DFT results

O12RaSr3Ti4 (#107) / HSE06 / calculated E_gap: 3.35 eV
AuIn2 (Fm-3m) / r2SCAN+rVV10 / density: 10.20 g/cm^3 / decomposition energy ΔEd (compound minus competing phases): -60 meV per atom / cohesive energy per atom: 3.33 eV per atom / Fermi-level density of states: 0.32 per eV per atom [experiment: density 10.3 g/cm³]
La2Ir2Si (C2/c), interstitial Al / r2SCAN (remark: with one Ir atom pushed out of its site) / voltage on addition of one Al atom: -0.30 V / ΔV on adding one Al atom: 21.0 Å³
Cs3Eu4KMo8O32 (#1) / HSE06 / formation energy: -2.31 eV per atom
BaSe4Tm2 (#62) / r2SCAN+rVV10 / formation energy: -2.31 eV per atom
AlCu2GaO4 (#10) / r2SCAN+rVV10 / K0: 186 GPa
CaInZn2 (#194) / r2SCAN / average volume per atom: 21.5 A^3/atom
Ca2Fe2Ni15 (R-3m) / r2SCAN / minimum anti-site pair energy: 0.04 eV